DFT results

Task: estimate the DFT (r2SCAN) result for Mg6RhGa12 (R-3).
Answer: 400–700 nm absorption cross section per volume of a sphere in water in the small-particle limit 8.2 μm²/μm³ and 700–1350 nm absorption cross section per volume of a sphere in water in the small-particle limit 2.1 μm²/μm³

Experiment gives Al2Te3 (phase not stated) a cohesive energy of 3.36 eV per atom (heats of formation), a density of 4.5 g/cm³ (300 K) and a formation enthalpy of -78 kcal/mol (298 K, combustion microbomb calorimetry).
Task: estimate the r²SCAN+rVV10 result for aluminium telluride (Cc).
Answer: energy above the convex hull 5 meV per atom, cohesive energy 3.52 eV/atom, volumetric mass density 4.55 g/cc and formation energy per atom including spin-orbit coupling -0.510 eV/atom

Q: What does DFT (r2SCAN) give for Au3GeBi (Imma)?
A: The ρλ product along the least favorable axis is 34.6 ×10⁻¹⁶ Ω m².

Q: What does DFT (r2SCAN) give for La2Pt3Au4 (Fmmm) (remark: elastically unstable)?
A: The elastic modulus c11 is 210 GPa, the elastic modulus c12 is 100 GPa, the elastic modulus c13 is 79.6 GPa, the elastic modulus c22 is 241 GPa, the elastic modulus c23 is 103 GPa and the elastic modulus c33 is 205 GPa.

Task: estimate the DFT (r2SCAN) result for Hf2MoAl (P4/mmm).
Answer: reflectance at a wavelength of 450 nm 54 %, reflectance at a wavelength of 550 nm 50 %, reflectance at a wavelength of 633 nm 48 % and reflectance at a wavelength of 650 nm 49 %

Task: estimate the DFT (r2SCAN) result for LaYMg (C2/m).
Answer: magnetization 0.047 T and spin polarization at EF 0.0 %

Q: What does r²SCAN+rVV10 shifted to the HSE06 gap give for ordered Mg0.5Hg0.5Se (P3m1)?
A: The computed excess of the optical onset over the energy gap is 0.06 eV, the direct optical absorption onset E_onset at 10 μm⁻¹ is 2.67 eV, the α_dir(589 nm) is 6.9 per μm and the ideal solar cell efficiency η (thickness L = 0.5 μm, direct absorption) is 30.6 %.

Q: What does r²SCAN+U give for Rb2UCl4F2 (C2/m)?
A: The mean atomic volume is 27.5 A^3/atom.